Simulation summary

According to r2SCAN with a full core hole, an O atom (neighbours Ga at 1.87 Å (which has 4 O), Zn at 1.99 Å (5 O), Zn at 2.03 Å (4 O), In at 2.29 Å (5 O)) in amorphous InGaZnO4 (cooled at 270 K/ps) (defect-free, quenched sample 8, rearranged to a lower form, 1 eV broadening, energy scale calibrated to ZnO's measured peak) (remark: such values missed their lab check; a learned potential made the glass) has an O K-edge absorption threshold (taken at a cross-section of 0.25 Mb) of 532.15 eV, an O K-edge XAS centroid (528–548 eV) of 538.38 eV, a location of the 1st of 4 maxima in the O K-edge absorption cross-section of 533.4 eV, an absorption peak position E<sub>peak</sub> at the O K edge (peak 2 of 4) of 536.1 eV, an E<sub>peak</sub> (O K-edge absorption, peak 3 of 4) of 537.8 eV and an E<sub>peak</sub> (O K-edge XAS, peak 4 of 4) of 544.2 eV.